DFT results

Si: silicon with 2 O and 2 P added, and 2 Si removed, in charge state +1, structure aa85f3 | PBEsol | relative energy (starting structure = 0) -0.23 eV